{"compound": "Ca2Mg3Au2Ga", "space_group": "Cm", "method": "r²SCAN", "states at the Fermi level per eV per atom of its element (Ca 3d)": 0.51, "states at the Fermi level per eV per atom of its element (Au 5d)": 0.053, "states at the Fermi level per eV per atom of its element (Ga 4s)": 0.036, "states at the Fermi level per eV per atom of its element (Ga 4p)": 0.79}
{"compound": "calcium nitride fluoride", "space_group": "I4₁/amd", "method": "r²SCAN", "calculated least direct gap [eV]": 2.42}
{"compound": "Al₃MnV₁₂", "space_group": "Pmmm", "method": "r²SCAN", "formation energy [eV/atom]": -0.16}
{"compound": "NaH₃As₂O₇", "space_group": "C2/m", "method": "r²SCAN + spin-orbit coupling", "valence spin splitting [meV]": 0.00, "valence spin splitting coefficient α [eV Å]": 0.00, "conduction spin splitting [meV]": 0.00, "conduction spin splitting coefficient α [eV Å]": 0.00}